[rev-vdW-DF2] W3MoS2Se4Te2 [P3m1], As substituting for Se (site 3 of 4), 1 in 12 (remark: doubtful): total spin moment per cell = 0.321 Bohr magnetons, max. atomic spin moment ms = 0.036 Bohr magnetons
[GGA-PBEsol] Cs2Sr2PAs [P4mm]: bulk elastic modulus = 20 GPa
[PET-MAD-S 1.6 (machine-learned potential)] B1 TaC, Ti at the Ta position, 1 of 27 replaced: energy of substitution = -0.98 eV
[GGA-PBEsol] Ir5Sc6Mg [No. 71]: lowest q = 0 optical phonon frequency ν_opt (minus sign if imaginary) = 83.01 1/cm
[r²SCAN] WVO4 [Pbcn], (010) surface, 11.0 Å film (remark: not the ground state): surface energy γ = 1.44 J/m^2
[GGA-PBEsol] Al2Zr8C3N3 [No. 164], neutral vacant Al site, periodic cell with 48 atoms: density of electronic states g(E) within roughly 0.4 eV on either side of the Fermi level = 0.353 states/eV per atom
[GAM] Zr5CN4 [Immm], (010) surface, 9.1 Å film (remark: doubtful: it includes the strain energy of another functional's geometry): surface energy γ = 1.09 J/m^2
[r²SCAN] Al2In5As7 [No. 1], Hg at the Al position (site 2 of 2), 1 of 4 replaced: calculated largest eigenvalue gap in the neighborhood of the Fermi level = 0.417 eV, calculated energy gap between occupied and unoccupied states = 0.000 eV
[GGA-PBEsol] Sn6Cu5Au (11-20) [No. 162], thickness t = 7.2 Å: electron work function = 4.27 eV
[r²SCAN] Y2SrBaO5 [No. 8]: bulk elastic modulus = 111 GPa
[r²SCAN] Ti2Si (11-20) [No. 194], thickness t = 8.8 Å: avg. NN distance rNN = 2.600 Å, distance between the top and bottom atomic planes of the slab = 6.945 Å, minimum distance between any two atoms = 2.559 Å
[GGA-PBEsol] InPd7Sb2 [No. 139]: C33 = 200.4 GPa, C44 = 66.94 GPa, Hill-averaged Poisson ratio = 0.360, longitudinal sound velocity vl (polycrystalline) = 4.524 km s⁻¹, polycrystalline transverse sound velocity = 2.116 km s⁻¹, Debye temperature derived from elastic moduli = 273.1 K
[r²SCAN] SrCuZn [P-62m]: volume per atom = 22.3 A^3/atom
[SevenNet-l3i5 (machine-learned potential)] Sc6Se2S3 [No. 12], Cl at the S position (site 2 of 2), 1 of 9 replaced: energy of substitution = 1.56 eV
[GGA-PBEsol] Hf2In2O7 [No. 12]: volume per atom = 14.9 A^3/atom
[r²SCAN] CrMo (110) [No. 221], thickness t = 8.4 Å: surface energy γ = 3.19 J/m^2